Co$_{3}$Pd (space group #25), Ag substituting for Pd, substitution level 1/8
functional: r²SCAN
near-Fermi-level density of states (DOS, window half-width ≈ 0.4 eV): 0.721 states/eV per atom
spin polarization around the Fermi energy: -66.16 %
net μ$_{spin}$ per cell: 46.27 Bohr magnetons
largest on-site spin moment: 2.004 Bohr magnetons

MnPdTe$_{2}$ (space group #164), (11$\bar{2}$0) slab, 4.1 Å thick
functional: PW91
E$_{vac}$ − E$_{F}$: 4.60 eV

Ga$_{5}$AlPAs$_{5}$ (space group #6), Ge substituting for Ga (site 1 of 5), substitution level 1/10
functional: revPBE
remark: doubtful: it includes the strain energy of another functional's geometry
substitution energy: 1.13 eV

WMoGeSi3 (space group P4mm), neutral Mo vacancy, 24-atom cell, from the pure elements
functional: PBE
formation energy E$_{f}$: 3.27 eV